reaction Hf(CH3)2(Cp)* → Hf(CH3)(Cp)* + CH3* on Hf/N-terminated HfN(100) / rev-vdW-DF2 (remark: the saddle has no imaginary mode on a rigid slab) / Hf-C distance in the transition state (breaking bond) 3.45 Å / net Bader charge on the adsorbate in the transition state -0.66 e / zero-point correction to the forward barrier -0.05 eV